compound  space group  case  functional  maximum first-shell bond length around boron [Å]  relative change in the (100) interplanar spacing [%]
B3N2P  Imm2  -1.5% biaxial strain in the (100) plane  DFT (r2SCAN)  1.663  0.435